DFT results

Ga4IrRu2Sr [R-3m], neutral V_Sr center, 32-atom cell by r2SCAN => average outward movement of the atoms coordinating the defect site -0.115 Å, maximum atomic displacement in the host lattice 0.123 Å
gamma-ZrH [P42/mmc], Hf_Zr center, 12.5% Hf by PBEsol => N(E) within ~0.4 eV of E_F 0.546 states/eV per atom
Sn2PbCaTe3S [C2/m] by r2SCAN => effective mass of electrons 0.22 m_0
WNb2S6 [C2/m] by LDA => N(E) within ~0.4 eV of E_F 0.350 states/eV per atom